Simulation summary

Within AM05, BaLaRu2Ge2 in P4mm is found to have an electronic density of states near the Fermi level (within about 0.4 eV) of 0.656 states/eV per atom. A substitutional arsenic impurity at the antimony site in Sc4SbTe3 in Cmmm (1 of 4 replaced) was studied in BEEF-vdW, where its electronic density of states near the Fermi level (within about 0.4 eV) equals 0.695 states/eV per atom. Within DFT (PBEsol), a substitutional indium impurity at the zinc site in ZnPdLaGe2 in I-4m2 (1 of 5 replaced) is found to have an electronic density of states near the Fermi level (within about 0.4 eV) of 0.250 states/eV per atom. Ba substituting for La in La2PdCu3As4 in P-4m2 (1 in 8) was studied in HSE06 hybrid DFT, where its electronic density of states near the Fermi level (within about 0.4 eV) equals 0.214 states/eV per atom. A substitutional gallium impurity at the aluminum site (6-fold site) in Al7Mg2Ca3 in C2/m (1 of 21 replaced) was studied in HSEsol, where its electronic density of states near the Fermi level (within about 0.4 eV) equals 0.357 states/eV per atom. A neutral O interstitial in Co3GaGe2 in P6/mmm (36-atom cell) was studied in DFT-LDA, where its electronic density of states near the Fermi level (within about 0.4 eV) equals 0.853 states/eV per atom and its largest local magnetic moment (spin contribution) equals 0.355 μ_B. A substitutional nickel impurity at the copper site (next to 8 Au and 4 Zn) in ZnCu3Au4 in C2/m (1 of 12 replaced) was studied in DFT (PBEsol), where its electronic density of states near the Fermi level (within about 0.4 eV) equals 0.346 states/eV per atom. Within r²SCAN+rVV10, Ga4CoCa in P21/m is found to have an electronic density of states near the Fermi level (within about 0.4 eV) of 0.490 states/eV per atom.